DFT results

Task: estimate the r2SCAN+D3(BJ) result for C₆NH₆Br₃ in P2₁/m.
Answer: shortest H–neighbor distance in the first coordination shell 1.036 angstrom and longest H bond length in the first coordination shell 1.084 angstrom

Task: estimate the HSE06+D3 result for C2H4FNS in P-1 (at 2 GPa) (remark: doubtful: two programs disagree under rev-vdW-DF2).
Answer: shortest H–neighbor distance in the first coordination shell 1.012 angstrom

Task: estimate the r2SCAN+D3(BJ) result for C10H12N2 in Cc.
Answer: shortest H–neighbor distance in the first coordination shell 1.031 angstrom and longest H bond length in the first coordination shell 1.096 angstrom